Computed values

CuMg8Mn7O24 (P-1), (001) surface, on: anion
functional: r2SCAN+U
adsorption energy E_ads of CH3 on a surface anion: -1.05 eV

rhombohedral Mn3 O25 P6 Si2 (R-3), (0001)-oriented surface, on: anion
functional: r2SCAN+U
adsorption energy E_ads of CH3 on a surface anion: -1.64 eV